Calculated properties

Calculations on Hf on Si's site near the interface of SiO2 on the polar faces of 4H-SiC (2.5 Å into the amorphous SiO2 from interface 2, the C face, (000-1), of 4H-SiC against SiO2, at a site bonded to 1 C + 3 O) with HSE06 (remark: one site in one model; its rebonding leaves an atom further out short of a bond; this method missed its lab check) yield a C-13 Fermi contact hyperfine constant A_iso of the most spin-polarized atom, charge state -1 of 104.1 MHz.